{"compound": "face-centered cubic Rb", "method": "PET-OMat-S (machine-learned potential)", "structural energy difference ΔE relative to the bcc phase [meV atom⁻¹]": -2.71}